Computed values

Co5NiPt2 (Amm2) was studied in DFT (r2SCAN), where its magnetization M equals 1.42 μB per atom. Y6NiZnSn (Immm) was studied in DFT (r2SCAN), where its magnetization M equals 0.00 μB per atom.